Simulation summary

* K3MnCrO8 [R3m, No. 160]: r²SCAN powder SHG coefficient 33.3 pm/V, largest second-harmonic generation d coefficient for all-parallel polarisations 82.1 pm/V, Miller's ratio 3.859 pm/V
* magnesium hafnate (MgHfO3) [R3c, No. 161]: r²SCAN powder SHG coefficient 2.51 pm/V, largest second-harmonic generation d coefficient for all-parallel polarisations 5.59 pm/V, Miller's ratio 0.110 pm/V
* alpha-quartz beryllium fluoride [P3121, No. 152]: r²SCAN powder SHG coefficient 0.04 pm/V, largest second-harmonic generation d coefficient for all-parallel polarisations 0.06 pm/V, Miller's ratio 0.075 pm/V
* Ba3As2P [P-62m]: r²SCAN powder SHG coefficient 2.02 pm/V, largest second-harmonic generation d coefficient for all-parallel polarisations 2.92 pm/V, Miller's ratio 0.008 pm/V
* Ag2MgScF7 [Imm2]: r²SCAN powder SHG coefficient 0.16 pm/V, largest second-harmonic generation d coefficient for all-parallel polarisations 0.23 pm/V, Miller's ratio 0.049 pm/V
* rubidium tetrafluoroberyllate (Rb2BeF4) [Pnma, No. 62]: r²SCAN powder SHG coefficient 0.00 pm/V, largest second-harmonic generation d coefficient for all-parallel polarisations 0.00 pm/V
* inverse spinel magnesium indium oxide [P4122, No. 91]: r²SCAN powder SHG coefficient 0.00 pm/V, largest second-harmonic generation d coefficient for all-parallel polarisations 0.00 pm/V
* PZT 75/25 (Pb4Zr3TiO12) [Cm, No. 8]: r²SCAN powder SHG coefficient 5.52 pm/V, largest second-harmonic generation d coefficient for all-parallel polarisations 8.90 pm/V, Miller's ratio 0.056 pm/V
* Ag2AlBO4 [I-4, No. 82]: r²SCAN powder SHG coefficient 4.23 pm/V, largest second-harmonic generation d coefficient for all-parallel polarisations 5.78 pm/V, Miller's ratio 0.133 pm/V
* CuGaTeS [Cc, No. 9]: r²SCAN powder SHG coefficient 73.8 pm/V, largest second-harmonic generation d coefficient for all-parallel polarisations 127 pm/V, Miller's ratio 0.111 pm/V
* Al10Si2O19 [Pm, No. 6]: r²SCAN powder SHG coefficient 0.13 pm/V, largest second-harmonic generation d coefficient for all-parallel polarisations 0.26 pm/V, Miller's ratio 0.030 pm/V
* KTbP4O12 [P21]: r²SCAN powder SHG coefficient 0.20 pm/V, largest second-harmonic generation d coefficient for all-parallel polarisations 0.29 pm/V, Miller's ratio 0.049 pm/V
* BaLaMgNbO6 [F-43m]: r²SCAN powder SHG coefficient 5.02 pm/V, largest second-harmonic generation d coefficient for all-parallel polarisations 6.85 pm/V, refr. index 2.16, Miller's ratio 0.102 pm/V
* CaGa2As2O7 [R32, No. 155]: r²SCAN powder SHG coefficient 1.66 pm/V, largest second-harmonic generation d coefficient for all-parallel polarisations 2.40 pm/V, Miller's ratio 0.160 pm/V
* Zr2NiRuSb2 [I-42d, No. 122]: r²SCAN powder SHG coefficient 34.9 pm/V, largest second-harmonic generation d coefficient for all-parallel polarisations 47.7 pm/V, Miller's ratio 0.008 pm/V
* AgAlTeS [Cc, No. 9]: r²SCAN powder SHG coefficient 17.9 pm/V, largest second-harmonic generation d coefficient for all-parallel polarisations 34.6 pm/V, Miller's ratio 0.105 pm/V
* tricalcium disilicate (Ca3Si2O7) [Ima2, No. 46]: r²SCAN powder SHG coefficient 0.21 pm/V, largest second-harmonic generation d coefficient for all-parallel polarisations 0.46 pm/V, Miller's ratio 0.036 pm/V
* β-copper(I) thiocyanate [P63mc, No. 186]: r²SCAN powder SHG coefficient 15.4 pm/V, largest second-harmonic generation d coefficient for all-parallel polarisations 37.7 pm/V, Miller's ratio 0.333 pm/V
* SnTeO4 [Pnc2, No. 30]: r²SCAN powder SHG coefficient 4.00 pm/V, largest second-harmonic generation d coefficient for all-parallel polarisations 5.86 pm/V, Miller's ratio 0.053 pm/V
* NdP3O9·3H2O [P-6, No. 174]: r²SCAN powder SHG coefficient 0.16 pm/V, largest second-harmonic generation d coefficient for all-parallel polarisations 0.24 pm/V, Miller's ratio 0.046 pm/V
* barium hexagallate (BaGa12O19) [P63mc, No. 186]: r²SCAN powder SHG coefficient 0.09 pm/V, largest second-harmonic generation d coefficient for all-parallel polarisations 0.23 pm/V, Miller's ratio 0.004 pm/V
* Sr3La4O9 [R3, No. 146]: r²SCAN powder SHG coefficient 2.21 pm/V, largest second-harmonic generation d coefficient for all-parallel polarisations 3.17 pm/V, Miller's ratio 0.102 pm/V
* Ag2GeS3 [Cc, No. 9]: r²SCAN powder SHG coefficient 50.8 pm/V, largest second-harmonic generation d coefficient for all-parallel polarisations 89.4 pm/V, Miller's ratio 0.192 pm/V
* strontium hexafluoroaurate (SrAu2F12) [P-4m2, No. 115]: r²SCAN powder SHG coefficient 0.39 pm/V, largest second-harmonic generation d coefficient for all-parallel polarisations 0.53 pm/V, Miller's ratio 0.121 pm/V
* Na4Al3Si3O12Cl [P-43n]: r²SCAN powder SHG coefficient 0.25 pm/V, largest second-harmonic generation d coefficient for all-parallel polarisations 0.35 pm/V, refr. index 1.485, Miller's ratio 0.144 pm/V; vs experiment: refractive index = 1.48 (sodalite, at 589 nm, mean index)
* potassium nonahydridorhenate (K2ReH9) [P-62m, No. 189]: r²SCAN powder SHG coefficient 0.04 pm/V, largest second-harmonic generation d coefficient for all-parallel polarisations 0.06 pm/V, Miller's ratio 0.009 pm/V
* Li2ZnSnSe4 [Pc, No. 7]: r²SCAN powder SHG coefficient 13.7 pm/V, largest second-harmonic generation d coefficient for all-parallel polarisations 27.8 pm/V, Miller's ratio 0.162 pm/V
* CaLa2Se4 [I-42d, No. 122]: r²SCAN powder SHG coefficient 6.23 pm/V, largest second-harmonic generation d coefficient for all-parallel polarisations 8.52 pm/V, Miller's ratio 0.021 pm/V
* ordered Mg0.5Zn0.5S [P3m1, No. 156]: r²SCAN powder SHG coefficient 3.72 pm/V, largest second-harmonic generation d coefficient for all-parallel polarisations 5.58 pm/V, Miller's ratio 0.084 pm/V
* MgIn2Te2Se2 [C2, No. 5]: r²SCAN powder SHG coefficient 41.6 pm/V, largest second-harmonic generation d coefficient for all-parallel polarisations 65.9 pm/V, Miller's ratio 0.214 pm/V
* 2H-BaNiO3 [P63/mmc]: r²SCAN+U powder SHG coefficient 0.00 pm/V, largest second-harmonic generation d coefficient for all-parallel polarisations 0.00 pm/V
* Be2GeSiP4 [I-4, No. 82]: r²SCAN powder SHG coefficient 22.5 pm/V, largest second-harmonic generation d coefficient for all-parallel polarisations 30.8 pm/V, Miller's ratio 0.042 pm/V